{"compound": "β-Si3N4(0001) terminated with 6.0 NH2 and 6.0 NH groups per nm²", "system": "reaction N-H* + Al2Me6 → N-Al2Me5* + CH4 (first ligand exchange), slab area 1.50 nm² per cell", "method": "rev-vdW-DF2//r2SCAN+rVV10", "remark": "not checked against measurements", "energy of the separated products relative to the separated reactants [eV]": -0.73, "energy of the separated products relative to the separated reactants for the best site identified [eV]": -1.96, "energy of the adsorbed products relative to the separated reactants, prior to desorption [eV]": -0.90, "gaseous product desorption energy [eV]": 0.16}
{"compound": "bare (0001) surface of α-quartz SiO2, capped by siloxane (Si–O–Si) bridges", "system": "etch step (*O)3SiF + HF(g) → (*O)2SiF2 + *OH (HF breaking the Si-O back bond; once the site has reacted with 1 HF), supercell cross-section 1.44 nm²", "method": "HSE06-D3(BJ)//r2SCAN+rVV10 with a ωB97M-V cluster correction", "remark": "r2SCAN+rVV10 missed its lab check on barriers", "E(TS) − E(adsorbed reactants) [eV]": 1.24, "barrier height relative to the separated reactants [eV]": 0.95, "reverse barrier [eV]": 0.74}
{"compound": "alpha-aluminum oxide", "space_group": "R-3c", "system": "pair made of interstitial copper and a carbon-for-oxygen substitution, charge 0, spin 1/2, about C1 symmetry, nucleus: O with 4 Al at 1.88 to 2.14 Å and 1 Cu at 2.10 Å, 2.1 Å from the atom with the most spin", "method": "PBEsol on HSE06 geometries", "isotropic hyperfine interaction with the oxygen-17 nucleus [MHz]": -15.0, "electron–nuclear dipolar coupling constant T for ¹⁷O (A∥ = A_iso + 2T) [MHz]": -5.83, "¹⁷O quadrupolar coupling constant CQ [MHz]": 2.40, "atomic spin population (Voronoi partitioning) [electrons]": 0.032}
{"compound": "SiH2I on Si-terminated CoSi2(111) pre-covered with 4.0 Cp nm⁻²", "system": "cell cross-section 1.49 nm^2", "method": "rev-vdW-DF2", "remark": "the layer has a lower arrangement that the search missed", "adsorbate net charge from Bader charge analysis [e]": -0.12, "work function change upon adsorption, ΔΦ [eV]": 0.40, "highest harmonic vibrational frequency of the adsorbate [cm⁻¹]": 2131}
{"compound": "neutral aqueous hydrolysis of TaO(OH)2–OTaO(OH)2 (a cluster mimicking Ta2O5) at the Ta–O bond", "system": "1 extra explicit H2O, pure water with no added etchant, hydrolytic mechanism", "method": "PBE0-D3(BJ)/SMD//B3LYP-D4", "remark": "this method missed its lab check; rough, as its top isn't a saddle; the metal has fewer neighbors than in many solids, so may react far more easily than its film; the metal may hold too few waters; ωB97M-V's barriers on metals are below measured ones; forms with a further bridge, which can be much lower, were left out", "maximum Gibbs energy rise from the reactants or any minimum to a later transition state at 25 °C [kJ/mol]": 46.6, "log₁₀(k_TST/s⁻¹) per bond (pure H₂O, 25 °C)": 4.6}
{"compound": "5-layer WS2 with AbA BaB AbA BaB AbA stacking", "system": "sites labeled bottom to top, uppercase for anions and lowercase for cations", "method": "optB86b-vdW", "remark": "not checked against measurements; this method probably binds layers somewhat too strongly", "per-interface interlayer cohesive energy [meV/Å^2]": 25.41}
{"compound": "atomic Ta coadsorbed with a pre-existing Cl adlayer (3.9 atoms nm⁻²) on Si-terminated TaSi2(10-12)", "system": "cell cross-section 1.53 nm^2", "method": "RPBE//rev-vdW-DF2", "remark": "the same calculation in rev-vdW-DF2 missed its lab check on clean surfaces; an adsorbed state may be short-lived", "formation energy relative to the Ta bulk phase [eV]": 0.87, "adsorption energy difference from the bare surface (positive if weaker) [eV]": 0.13}
{"compound": "amorphous Si2N2O with 1.7 NH2, 3.4 OH and 3.4 NH per nm²", "system": "etch step (*NH)2(*O)Si(OH) + HF(g) + NH3(g) → (*NH)(*O)SiF(OH) + *NH2 + NH3(g) (HF breaking the Si-N back bond, with NH3 as the proton's relay), at the Si that starts bonded to O at 1.62, O at 1.66, N at 1.70 and N at 1.73 Å, whose 1.73 Å bond breaks, 1.18 nm² cell", "method": "RPBE//r2SCAN+rVV10", "remark": "r2SCAN+rVV10 missed its lab check on barriers; a higher saddle may lie on the way; its edge-sharing tetrahedra may be unusually reactive; one patch of a glass that a learned potential made; one site of one small amorphous model; the surface is metastable, as it has a lower form", "barrier height relative to the separated reactants [eV]": 0.45, "energy barrier for the back reaction from the adsorbed product complex [eV]": 0.97}
{"compound": "the first intermediate in the aqueous cleavage of the Si-Si bond of Si(SiH3)2(OH)-SiH3 (a cluster model of silicon) by NH3", "system": "3 further explicit waters, etchant at 1 mol/L, associative path; at this point: adduct", "method": "ωB97M-V/SMD//B3LYP-D4", "bond order (Wiberg) of the Si–Si linkage to the departing fragment": 0.83, "IAO charge on the central Si atom [e]": 0.61, "IAO charge on the leaving Si [e]": 0.20, "Wiberg bond order of the new Si–N bond": 0.27}
{"compound": "amorphous In-Ga-Zn-O (In:Ga:Zn = 3:1:2)", "system": "In atom (bonded to 6 O; 2.81 Å from the defect) at interstitial H (charge -1; as a hydroxyl; nearest metals Ga at 2.3 Å, Zn at 2.5 Å, In at 2.6 Å, In at 2.8 Å and Zn at 2.8 Å)", "method": "DFT-r2SCAN", "remark": "such values missed their lab check, which had only other elements; a learned potential made the glass; it may ionize in a larger cell; metals trap two of the electrons, and in HSE06 such forms are almost never as stable as charge +1; the sign means little, as η is near 1", "¹¹⁵In NQCC (C_Q) [MHz]": -362, "electric field gradient asymmetry parameter": 0.90}
{"compound": "bare (100) face of MgO", "system": "Ti atom (in Cl3Ti; bonded to 3 Cl, and to 2 O of the surface) of the adsorbed product of the step TiCl4 → TiCl3* + Cl*, 0.71 nm⁻² coverage", "method": "r2SCAN on r2SCAN+rVV10 geometries", "remark": "the product may have lower forms", "Bader effective charge of titanium in the ground state [e]": 2.06}
{"compound": "gallium arsenide (GaAs)", "space_group": "F-43m", "system": "Ni_Ga substitutional defect at a 90° Shockley partial with Ga core, Burgers vector 1/6⟨112⟩, line along ⟨110⟩, glide plane (111), core structure: glide set, with the double-period reconstruction, one defect per 16.0 Å of line", "method": "DFT-r2SCAN", "remark": "this method missed its lab check in Si", "defect–dislocation binding energy at midgap EF, q = 0 at the core and q = -1 in the bulk, positive for attraction [eV]": 0.58, "binding energy to the dislocation in charge state 0 (positive = attractive) [eV]": 0.76}
{"compound": "Si(100)-(2×1):H with H–Si–Si–H dimers", "system": "C atom (in C7H9Mn; bonded to 3 C and Mn) of the adsorbed product of the step Si-H* + Mn(EtCp)2 → Si-Mn(EtCp)* + EtCpH, 0.85 nm⁻² coverage", "method": "r2SCAN ΔSCF on r2SCAN+rVV10 geometries", "remark": "its lab check passed, but had no case like this; the product may have lower forms", "binding energy Eb of the carbon 1s level with respect to the vacuum level of the surface without adsorbates (calibrated to one measured line) [eV]": 289.58}
{"compound": "N dopant at the O site of amorphous Ga-Zn-O with cation ratio Ga:Zn = 2:1", "system": "charge -1, as a nitride ion, with N bonded to Ga at 1.82 Å, Ga at 1.87 Å, Ga at 1.88 Å, Zn at 2.23 Å", "method": "DFT-r2SCAN", "remark": "a learned potential made the glass", "highest harmonic wavenumber of the defect with the host atoms frozen [cm⁻¹]": 805, "Bader effective charge of that N [e]": -1.63}
{"compound": "amorphous In-Ga-Zn oxide (In:Ga:Zn = 2:3:1)", "system": "O atom (neighbours Zn at 2.01 Å (which has 3 O), In at 2.12 Å (5 O), In at 2.15 Å (6 O), In at 2.30 Å (6 O); 2.71 Å from the defect) at an O vacancy (charge 0; the missing O was bonded to 2 In, 1 Ga and 1 Zn; nearest metals Zn at 1.6 Å, Ga at 1.7 Å, In at 2.4 Å, In at 2.6 Å and In at 3.5 Å)", "method": "HSE06 on r2SCAN geometries", "remark": "such values missed their lab check; a learned potential made the glass", "C_Q(¹⁷O) [MHz]": 2.66, "electric field gradient asymmetry parameter": 0.71}
{"compound": "ordered Hf0.5Zr0.5O2", "space_group": "Pc", "system": "carbon-for-oxygen substitution, at an O site coordinated by 1 Hf and 2 Zr (mean distance 2.11 Å), magnetic moment 1 μB in charge state +1 and 0 μB in charge state 0, metastable configuration in charge state +1", "method": "r2SCAN + one-dimensional multiphonon theory with HSE06 coupling", "remark": "one charge is never the lowest (negative U); other routes probably dominate; depends on where the coupling is taken; such values missed their lab check badly, and real capture can be far faster", "electron capture cross-section σn at 300 K via direct multiphonon emission, defect charge q = +1 before capture [cm²]": 1.1e-17}
{"compound": "bimolecular surface reaction of WF6 and SiH3 adsorbates to WF5 and SiH3F adsorbates on the (110) face of tungsten", "method": "harmonic transition-state theory on RPBE//rev-vdW-DF2", "remark": "an adsorbed state has a lower form, perhaps behind a barrier; DFT didn't follow the whole path", "log10(kf/s⁻¹) at 200 °C, per site at unit coverages": 11.6, "log10(kf/s⁻¹) at 300 °C, per site at unit coverages": 11.8, "log10(kf/s⁻¹) at 400 °C, per site at unit coverages": 11.9}
{"compound": "low-density a-InGaZnO4 model with ρ = 5.53 g·cm⁻³", "system": "O atom (of a hydroxyl; neighbours Zn at 2.05 Å (which has 4 O), In at 2.12 Å (5 O); H at 0.967 Å; 0.97 Å from the defect) at interstitial H (charge +1; as a hydroxyl; nearest metals In at 2.5 Å, Zn at 2.6 Å, Zn at 2.8 Å, Ga at 2.9 Å and Zn at 3.2 Å), spectral broadening 1 eV, measured ZnO peak used as the energy calibration standard", "method": "r2SCAN with a full core hole", "remark": "not checked against measurements; a learned potential made the glass", "O K-edge absorption cross section at the 1st of 4 peaks [Mb]": 1.34, "O K-edge XAS peak cross-section (peak 2 of 4) [Mb]": 0.71, "oxygen K-edge X-ray absorption cross section at peak 3 of 4 [Mb]": 0.68, "oxygen K-edge X-ray absorption cross section at peak 4 of 4 [Mb]": 0.41}
{"compound": "SiH3 adsorbed on Si-precovered Ru(10-15) with 5.9 Si atoms per nm²", "system": "cell cross-section 1.35 nm^2", "method": "optB88-vdW//rev-vdW-DF2", "remark": "the same calculation in rev-vdW-DF2 missed its lab check on clean surfaces", "formation energy referenced to gas-phase SiH4 and H2 [eV]": -2.18}
{"compound": "gaseous MgCpPh", "system": "name: (cyclopentadienyl)(phenyl)magnesium", "method": "G0W0@ωB97X-D3(BJ)//ωB97X-D3(BJ)", "remark": "not checked against measurements", "negative of the energy of occupied level 8 relative to vacuum, counted from the highest, degenerate levels grouped [eV]": 13.7, "negative of the energy of occupied level 9 relative to vacuum, counted from the highest, degenerate levels grouped [eV]": 13.9, "negative of the energy of occupied level 10 relative to vacuum, counted from the highest, degenerate levels grouped [eV]": 14.3, "negative of the energy of occupied level 11 relative to vacuum, counted from the highest, degenerate levels grouped [eV]": 14.9, "negative of the energy of occupied level 12 relative to vacuum, counted from the highest, degenerate levels grouped [eV]": 16.6, "negative of the energy of occupied level 13 relative to vacuum, counted from the highest, degenerate levels grouped [eV]": 17.7}
{"compound": "bilayer of GaSe-type GaInSe2 (Se-Ga-In-Se from the bottom) on ZrSe2 sliding from AbC AccA to AbC BaaB stacking", "system": "stacking sequence read from the bottom up, capital letters denote anions, lattice-matched by strain", "method": "DFT (LDA)", "remark": "not checked against measurements; the LDA lacks long-range dispersion", "interlayer binding energy (in AbC AccA stacking) [meV/Å²]": 11.71}
{"compound": "F-43m 3C-SiC with 1.56% Pb occupancy of the C site (7.6×10²⁰ cm⁻³)", "system": "periodic dopants in charge state q = 0, undoped lattice parameters from r2SCAN, w/o SOC", "method": "HSE06 on r2SCAN geometries", "remark": "not checked against measurements", "electron–dopant scattering potential (rms matrix element × cell volume) for states 1.44 Å⁻¹ apart and 0.00 eV from the band edge [eV Å³]": 130}
{"compound": "HCOOH* dissociation to COOH* + H* on (CH3)3CN/Mo(110) with 1.7 (CH3)3CN species/nm²", "system": "cell cross-section 1.75 nm^2", "method": "harmonic transition-state theory on optB88-vdW//rev-vdW-DF2", "remark": "the same calculation in rev-vdW-DF2 missed its lab check on clean surfaces' barriers; any barrier to entering the layer is left out", "log10 of the probability of reaction per impinging gas molecule at 300 °C, provided the layer does not block it": 0.0}
{"compound": "a-InGaO (In:Ga = 1:1)", "system": "O atom (bonded to 1 In and 2 Ga; 2.91 Å from the defect) at an O vacancy (charge +2; the missing O was bonded to 3 In and 1 Ga; nearest metals In at 2.4 Å, In at 2.5 Å, Ga at 2.7 Å, In at 2.7 Å and Ga at 3.2 Å)", "method": "DFT-r2SCAN", "remark": "such values missed their lab check; a learned potential made the glass; the structure isn't a minimum in HSE06", "C_Q(¹⁷O) [MHz]": 6.34, "electric field gradient asymmetry parameter": 0.20}